Simulation summary

When the reaction O-H* + RuO4 → O* and (RuO4·H)* on amorphous WO3 with 4.1 OH per nm² (a model of tungsten's native oxide) (1.46 nm² cell) is calculated with r2SCAN+rVV10 (remark: one patch of a glass that a learned potential made), the length of the new H-O bond in the product is 0.97 Å. When the reaction C2H5O* → C2H4 + OH* at a full inhibitor layer of ethanol (bound by EtOH → C2H5O* + ½ H2; 6.7 per nm²) on clean (110) surface of tungsten (surface cell area 1.48 nm²) is calculated with r2SCAN+rVV10, the length of the new H-O bond in the product is 0.97 Å. When the reaction EtOH → OEt* + H* (by O-H scission; EtOH = ethanol) on OH-terminated wz-CoO(0001), 5.7 bridge-bonded OH per nm², a model for cobalt's native oxide (surface cell area 1.40 nm²) is calculated with r2SCAN+rVV10, the length of the new H-O bond in the product is 1.03 Å and the length of the new O-Co bond in the product is 1.93 Å. When the reaction BuSH → SBu* + H* (by S-H scission, opening one of the surface's Si-O bonds; BuSH = butanethiol) on amorphous SiO2 surface bearing 4.1 OH groups per nm² (surface cell area 1.45 nm²) is calculated with r2SCAN+rVV10 (remark: one patch of a glass that a learned potential made; the slab has a lower form), the length of the new H-O bond in the product is 0.98 Å and the length of the new S-Si bond in the product is 2.13 Å. We ran r2SCAN+rVV10 on the reaction FC6H4NH2 → C6H5FN* + H* (by N-H scission) on amorphous Al2O3 surface bearing 7.2 OH groups per nm² (surface cell area 1.11 nm²) (remark: one patch of a glass that a learned potential made; the slab has a lower form) and found that its length of the new H-O bond in the product is 0.97 Å and its length of the new N-Al bond in the product is 1.82 Å. When the reaction MoO2Cl* + H2 → MoHOCl(OH)* on AlN(0001), with NH2 on three in four of the top Al atoms and NH3 on the rest, carrying the product of N-H* + MoO2Cl2 → N-MoO2Cl* + HCl (1.00 nm² cell) is calculated with r2SCAN+rVV10 (remark: the polar slab has an unscreened field; the precursor's own reaction is doubtful; the reference surface relaxed to a lower form), the length of the new H-O bond in the product is 0.96 Å and the length of the new Mo-H bond in the product is 1.75 Å. We ran r2SCAN+rVV10 on the reaction C5H13O2Si* + H2O → C5H14O3Si + H* at a full inhibitor layer of trimethoxy(propyl)silane (bound by Si(nPr)(OMe)3 + H* → SiC5H13O2* + CH4O; 2.0 per nm²) on amorphous TiO2 surface bearing 4.1 OH groups per nm² (surface cell area 1.46 nm²) (remark: one patch of a glass that a learned potential made; the reference surface relaxed to a lower form) and found that its length of the new H-O bond in the product (shorter of two) is 0.97 Å and its length of the new H-O bond in the product (longer of two) is 0.98 Å. When the reaction RuCp2 → C10H9Ru* + H* (by C-H scission; RuCp2 = bis(cyclopentadienyl)ruthenium) on TiN(111) capped by 1 ML O in the next-layer N positions, with one in three O bearing H (surface cell area 0.93 nm²) is calculated with r2SCAN+rVV10, the length of the new H-O bond in the product is 0.98 Å and the length of the new C-O bond in the product is 1.36 Å. When the reaction N-H* + RuO4 → N-RuO3(OH)* on amorphous Si3N4 with 4.3 NH2 and 4.3 NH per nm² (1.16 nm² cell) is calculated with r2SCAN+rVV10 (remark: its edge-sharing tetrahedra may be unusually reactive; one patch of a glass that a learned potential made; the slab has a lower form), the length of the new H-O bond in the product is 0.96 Å and the length of the new Ru-N bond in the product is 2.11 Å. We ran r2SCAN+rVV10 on the reaction BuSH → SBu* + H* (by S-H scission; BuSH = butanethiol) on (0001) facet of hexagonal La2O3 bearing 10.0 hydroxyl (OH) groups per square nanometer (surface cell area 1.20 nm²) (remark: the slab has a lower form; the surface has many forms, and lower ones may exist) and found that its length of the new H-O bond in the product is 0.99 Å and its length of the new S-La bond in the product is 3.19 Å. We ran r2SCAN+rVV10 on the reaction O-H* + MoOF4 → O-MoF4(OH)* on monoclinic ZrO2(-111), hydroxylated (4.5 bridging OH per nm²) (surface cell area 1.33 nm²) (remark: other bonds change too) and found that its length of the new H-O bond in the product is 0.97 Å and its length of the new Mo-O bond in the product is 1.72 Å.